r2SCAN predicts that Ba3GdIrO6 in R-3c has a net moment of 0.00 μB/atom.
r²SCAN+U predicts that FePdIrO6 in P-31c has a net moment of 0.33 μB/atom.
r2SCAN predicts that Ce2Ni7P4 in Pmn21 has a net moment of 0.00 μB/atom.
r2SCAN predicts that WNi5Rh2 in C2/m has a net moment of 0.00 μB/atom.